Computed values

formula, space group, system, functional, strain perpendicular to the (0001) plane [%]
ordered In0.75Ga0.25Se, "P3m1, no. 156", +1% biaxial strain in the (0001) plane, PBE+D3(BJ), -0.626
CdHgZnS3, P3m1, +1% biaxial strain in the (0001) plane, PBE, -0.740